Simulation summary

Calculations on TeSe7 in Pm-3m with DFT-PBE (remark: doubtful: it includes the strain energy of another functional's geometry) yield a mixing energy relative to Te and Se in the Pm-3m structure of 6.232 meV/atom.